Computed values

Calculations on the reaction SnH3* → SnH2* + H* (decomposition of an adsorbed fragment; the group's H moves to a surface Si atom that is three or more bonds from its site, and its Sn atom bonds to a surface Si atom that is two bonds from its site) at the two atoms of one dimer (Si-SnH3 and Si-H) on otherwise clean Si$_{0.5}$Ge$_{0.5}$(001)(2×1) of an unrelaxed epilayer lattice-locked to silicon, −2.0% biaxial strain (2.36 nm² cell) with rev-vdW-DF2//r2SCAN+rVV10 (remark: not checked against measurements; a state with two lone dangling bonds may have a lower, spin-polarized form; one random arrangement of the alloy) yield a reaction energy of -0.78 eV.

Calculations on an O atom (bonded to 3 In and 1 Ga; 3.45 Å from the defect) at interstitial H (charge -1; as a hydroxyl; nearest metals Ga at 2.4 Å, In at 2.8 Å, Ga at 2.9 Å, Ga at 3.1 Å and Ga at 3.4 Å) in amorphous InGaO_x (In/Ga = 1/2) with r2SCAN (remark: not checked against measurements; a learned potential made the glass; metals trap two of the electrons, and in HSE06 such forms are almost never as stable as charge +1; without the cell's charged background, about 0.2 eV higher per unit of positive charge; with the core hole its sign may differ) yield an initial-state O 1s core-level shift (CLS) from the mean O binding energy in the defect-free film of 0.24 eV and a defect-induced initial-state shift in the O 1s binding energy of the same atom of 0.12 eV.

With RPBE on r2SCAN geometries, we obtain for vacancy-mediated vanadium diffusion on the titanium sublattice in C1 N1 Ti2 (I4$_1$/amd) (an ordered alloy) (remark: not checked against measurements) a vacancy–solute binding energy, positive for attraction of 0.17 eV.

With r2SCAN on HSE06 geometries, we obtain for a Nb$_\text{Hf}$-Zr$_\text{Hf}$ pair in monoclinic HfO$_2$ (charge 0, spin 1/2, about C1 symmetry, nucleus: Hf with 7 O at 2.05 to 2.24 Å, 3.39 Å from the atom with the most spin) an integrated spin magnetization in the atom's Voronoi volume of 0.007 electrons.

With r2SCAN, we obtain for an O atom (bonded to 3 Ga; 1.57 Å from the defect) at interstitial H (charge +1; as a hydroxyl; nearest metals Ga at 2.4 Å, Ga at 2.5 Å, Ga at 2.6 Å, In at 2.8 Å and Ga at 2.8 Å) in amorphous InGaO_x (In/Ga = 1/5) (remark: such values missed their lab check; a learned potential made the glass) a C_Q(¹⁷O) of 4.32 MHz and an asymmetry parameter η of the electric field gradient tensor of 0.12.

With r2SCAN, we obtain for Pb$_\text{Al}$ in α-Al$_2$O$_3$ (R$\bar{3}$c) (net spin 1 μB at charge 0 and 0 μB at charge -1) (remark: such energies were too low in their lab check) a vertical emission energy for radiative electron capture at charge state 0 of 2.32 eV, a vertical photoionisation energy for electron release from charge state -1 of 4.78 eV, a photon energy of vertical emission on hole capture at charge -1, if radiative of 2.37 eV and an E$_{opt}$ (vertical), hole photoionization to the valence band from charge 0 of 4.83 eV.

With RPBE on rescaled rev-vdW-DF2 geometries, we obtain for Si/Ti-terminated TiSi(210) with one outermost Si atom replaced by In (axes b < c < a) (remark: the same calculation in rev-vdW-DF2 missed its lab check on pure metals) an energy change on replacing one silicon atom with indium drawn from gaseous InH$_3$ less 3/2 H$_2$, the removed atom going to solid silicon of -0.64 eV and a segregation energy relative to the equivalent site 5.0 Å below the surface (negative if this site is favored) of -1.32 eV.

Calculations on B2 Hf1 (P6/mmm) (AlB2-type structure, in shear on (0001) along [1-100], other stresses relaxed) with r2SCAN yield a Hf-B bond length (most elongated bond of this type) under a shear strain of 17.5% of 2.785 Å and a Hf-B bond length (most elongated bond of this type) under a shear strain of 21% of 2.848 Å.

With HSE06, we obtain for interstitial C near the interface of Al2O3 on 4H-SiC(0001) (1.7 Å into the 4H-SiC from interface 2, the C face, (000-1), of 4H-SiC against Al2O3, bonded to 2 C at charge +2, bonded to 2 C + 1 Si at charge -2) (remark: one site in one model; the defect moves or rebonds away from this site) a total spin magnetic moment (q = +2) of 0.00 μ_B, a shortest interatomic distance from the C atom to a bonded neighbor, C, charge state +2 of 1.301 Å and a net atomic charge on the C atom from IAO population analysis, charge state +2 of 0.17 e.

Calculations on layered hexagonal (held flat) GaN with Sr on 4.17% of the cation sites and Zr on 4.17% of the cation sites (stress-free, one quasi-random Ga44Sr2Zr2N48 cell) with r2SCAN+rVV10 yield a N effective coordination number of 3.5 and an average bond length of N of 1.957 Å.

Calculations on Os$_\text{Zr}$ in monoclinic ZrO$_2$ (P2$_1$/c) (charge -1, spin 1/2, about C1 symmetry, nucleus: Zr with 7 O at 2.06 to 2.26 Å, 3.19 Å from the atom with the most spin) with DD-PBE0 on HSE06 geometries (remark: hardly checked against measurements for such a metal; the isotropic part is numerically unsure by about 3 MHz; the isotropic part lacks core polarization) yield a ⁹¹Zr isotropic hyperfine coupling constant of -12.9 MHz.

Calculations on the joint attack of HF and H$_3$O⁺ on Si(OH)$_3$-OTi(OH)$_3$ (a cluster representing titanium silicate) that breaks the Si–O bond in water (3 further explicit waters, etchant at 1 mol/L, its parts already together, associative path) with ωB97M-V/SMD//B3LYP-D4 (remark: this method missed its lab check; the metal has fewer neighbors than in many solids, so may react far more easily than its film; the metal may hold too few waters; forms with a further bridge, which can be much lower, were left out) yield a Gibbs free energy barrier at 25 °C (largest rise from the reactants or any preceding minimum) of 29.8 kJ/mol and a log10(k$_{Eyring}$/s⁻¹) per bond at 25 °C with 1 mol/L pre-associated etchant of 7.6.

With HSE06, we obtain for an Al$_\text{Si}$-Ti$_\text{Hf}$ pair in zircon-type HfSiO$_4$ (charge +1, spin 1, about C1 symmetry, nucleus: O with 1 Si at 1.62 Å and 2 Hf at 2.11 to 2.35 Å, 2.71 Å from the atom with the most spin) a p-orbital spin population in the atom's PAW sphere of 0.040 electrons.

With ωB97X-D3(BJ), we obtain for gaseous SiBr3SiCl3 a molecular dipole moment of 0.18 D.

With rev-vdW-DF2, we obtain for Al(N(CH3)2)(hfac) adsorbed on Al/Cu-terminated η2-CuAl(001) (axes b < c < a) (hfac: hexafluoroacetylacetonate) a shortest Al–Cu bond length between adsorbate and surface of 2.54 Å, a shortest bond between an Al atom of the adsorbate and an Al atom of the surface of 2.66 Å, a shortest N–Al bond length between adsorbate and surface of 2.06 Å, a shortest O–Al bond length between adsorbate and surface of 1.90 Å, a shortest C–Al bond length between adsorbate and surface of 2.24 Å and a d_Al–N of the adsorbed species of 1.94 Å.

With PBE0-D3(BJ)/SMD//B3LYP-D4 with no outer waters, we obtain for the aqueous conversion of [Cu(C9H6NO)(H2O)4]⁺ (octahedral, doublet, ligand bound by 1 phenolic O and 1 ring N) to [Cu(C9H6NO)(H2O)2]⁺ (square planar, doublet, ligand bound by 1 phenolic O and 1 ring N) (balanced by liquid water; ligand, in any protonation state: 8-hydroxyquinolinate) (remark: not checked against measurements) a standard ΔG at 25 °C of 1.0 kJ/mol.

Calculations on the reaction Al(C2H5)* → Al* + C2H5* on Al/Cu-terminated θ-CuAl2(101) with optB88-vdW//rev-vdW-DF2 (remark: this method puts whole depositions too far uphill) yield a reaction energy E$_{rxn}$, non-interacting separate adsorbates of 0.07 eV.

Calculations on a Ga atom (bonded to 4 O; 3.90 Å from the defect) at an O vacancy (charge +2; the missing O was bonded to 2 Ga and 1 Zn; nearest metals Zn at 1.6 Å, Ga at 2.2 Å, Ga at 2.6 Å, Zn at 3.2 Å and Ga at 3.3 Å) in amorphous GaZnO_x (Ga/Zn = 1/1) with r2SCAN (remark: not checked against measurements; a learned potential made the glass; includes a lasting rearrangement of the glass; without the cell's charged background, about 0.2 eV higher per unit of positive charge; with the core hole its sign may differ) yield an initial-state Ga 1s core-level shift (CLS) from the mean Ga binding energy in the defect-free film of 0.52 eV and a defect-induced initial-state shift in the Ga 1s binding energy of the same atom of 0.32 eV.

With r2SCAN, we obtain for As on N's site next to Be on Ga's site in wurtzite GaN (P63mc) (charge +1, Cs symmetry, local vibrational mode: the 7th highest of 7, in a phonon gap) (remark: its lab check passed, but had no case like this; the structure may be metastable in r2SCAN; the structure changed as it relaxed) a harmonic ¹⁴N → ¹⁵N isotope shift for an N atom 1.71 Å from the defect Be atom of -4.1 cm^-1.

With r2SCAN+rVV10, we obtain for O$_2$ adsorbed on TiN(111) terminated by a complete F layer on the sites of the next N layer (coverage 1.08 per nm², intact) (remark: an idealized termination; a bond of the surface opens) a surface deformation energy of 2.65 eV, a molecular deformation energy on adsorption of 1.32 eV, an interaction energy between the distorted adsorbate and distorted surface of -6.44 eV, a ΔE$_c$,nl on adsorption (nonlocal dispersion term) of -0.25 eV, a ΔZPVE upon adsorption of 0.07 eV and a highest harmonic ν̃ of the adsorbate of 925 cm^-1.

Calculations on interstitial H at the core of the 30° Shockley partial dislocation with Al core atoms in Al1 Sb1 (F$\bar{4}$3m) (Burgers vector 1/6⟨112⟩, line along ⟨110⟩, glide plane (111), core structure: glide set, with its core atoms paired along the line, one defect per 17.5 Å of line) with r2SCAN yield a distance between hydrogen and its closest atom in the bulk, charge -1 of 1.84 Å and a Löwdin atomic charge on H in the bulk (q = -1) of -0.22 e.

With HSE06 on r2SCAN geometries, we obtain for an In atom (bonded to 5 O; 2.56 Å from the defect) at an O vacancy with one H 3.9 Å away (charge -1; as H on metal; the missing O was bonded to 2 In and 1 Ga; the metals nearest to the vacant site are In at 1.6 Å, In at 2.0 Å, In at 2.9 Å, In at 3.5 Å and Ga at 3.5 Å) in amorphous InGaZnO4 of low density (5.24 g/cm³) (remark: such values missed their lab check, which had only other elements; a learned potential made the glass; metals trap two of the electrons, and in HSE06 such forms are almost never as stable as charge +1) a nuclear quadrupole interaction constant C_Q(¹¹⁵In) of 357 MHz.

Calculations on gaseous AsO2F (name: fluorodioxoarsenic) with binary-encounter-Bethe (BEB) theory on G0W0 levels//ωB97X-D3(BJ) (remark: not checked against measurements) yield an electron energy at the peak of the ionisation cross section of 98 eV.

Calculations on C1 Si1 (P6$_3$mc) (wurtzite structure, in shear on (0001) along [2-1-10], other stresses relaxed) with HSE06 on r2SCAN geometries (remark: on a coarse k-mesh that may miss the band edges) yield a bandgap at the r2SCAN peak stress of 1.30 eV.